Calculated properties

intermetallic Zn₂In₂Ga₁₅ in R3̄m by DFT (r2SCAN) → ε″ (interband, 3 eV) 9.5, ε″ (interband, 5 eV) 2.1
TaB2 in I41/amd by DFT (r2SCAN) → ε″ (interband, 0.5 eV) 68, ε″ (interband, 0.75 eV) 51, ε″ (interband, 1 eV) 41, ε″ (interband, 1.25 eV) 35, ε″ (interband, 1.5 eV) 28, ε″ (interband, 2 eV) 17
intermetallic Ir₂AgZn₃ in Cmmm by DFT (r2SCAN) → ε″ (interband, 3 eV) 10, ε″ (interband, 5 eV) 7.0
intermetallic Mn₂NbAl in Fm3̄m by DFT (r2SCAN) → ε″ (interband, 3 eV) 15, ε″ (interband, 5 eV) 11
intermetallic V₆PtIn in Pm3̄ by DFT (r2SCAN) → ε″ (interband, 3 eV) 18, ε″ (interband, 5 eV) 8.7
TaNb6Al in Pm-3 by DFT (r2SCAN) → ε″ (interband, 3 eV) 17, ε″ (interband, 5 eV) 11
Sr₂CaSiO in P4/mmm by DFT (r2SCAN) → ε″ (interband, 0.5 eV) 6.7, ε″ (interband, 0.75 eV) 6.7, ε″ (interband, 1 eV) 6.9, ε″ (interband, 1.25 eV) 7.3, ε″ (interband, 1.5 eV) 7.6, ε″ (interband, 2 eV) 8.5
scandium zinc boride Sc₂ZnB₆ in Pbam by DFT (r2SCAN) → ε″ (interband, 0.5 eV) 46, ε″ (interband, 0.75 eV) 32, ε″ (interband, 1 eV) 21, ε″ (interband, 1.25 eV) 22, ε″ (interband, 1.5 eV) 15, ε″ (interband, 2 eV) 11
intermetallic NbIrAuZn in P4mm by DFT (r2SCAN) → ε″ (interband, 0.5 eV) 40, ε″ (interband, 0.75 eV) 26, ε″ (interband, 1 eV) 36, ε″ (interband, 1.25 eV) 39, ε″ (interband, 1.5 eV) 24, ε″ (interband, 2 eV) 24
intermetallic TiV₅Ir₂ in P4̄m2 by DFT (r2SCAN) → ε″ (interband, 0.5 eV) 74, ε″ (interband, 0.75 eV) 83, ε″ (interband, 1 eV) 55, ε″ (interband, 1.25 eV) 49, ε″ (interband, 1.5 eV) 50, ε″ (interband, 2 eV) 38
intermetallic BaAu₂In₂ in I4/mmm by DFT (r2SCAN) → ε″ (interband, 3 eV) 8.8, ε″ (interband, 5 eV) 5.3
Sc4HfRu in P4/mmm by DFT (r2SCAN) → ε″ (interband, 3 eV) 12, ε″ (interband, 5 eV) 7.7
La7Mg in Fm-3m by DFT (r2SCAN) → ε″ (interband, 0.5 eV) 138, ε″ (interband, 0.75 eV) 94, ε″ (interband, 1 eV) 76, ε″ (interband, 1.25 eV) 45, ε″ (interband, 1.5 eV) 35, ε″ (interband, 2 eV) 20
Ba3Ni7B2 in R-3m by DFT (r2SCAN) → ε″ (interband, 3 eV) 14, ε″ (interband, 5 eV) 6.8
intermetallic SrAuAl in P2₁3 by DFT (r2SCAN) → ε″ (interband, 0.5 eV) 47, ε″ (interband, 0.75 eV) 39, ε″ (interband, 1 eV) 22, ε″ (interband, 1.25 eV) 30, ε″ (interband, 1.5 eV) 32, ε″ (interband, 2 eV) 17
TiCuB in Cmcm by DFT (r2SCAN) → ε″ (interband, 3 eV) 17, ε″ (interband, 5 eV) 9.3